* Hf8Al (0 0 1) in I4/mmm, slab thickness = 8.5 Å: PET-OMat-S (machine-learned potential) surface energy 1.55 J/m2
* ScAu5 (10-10) in P-62m, slab thickness = 8.6 Å: SG4 (remark: doubtful: it includes the strain energy of another functional's geometry) surface energy 1.20 J/m2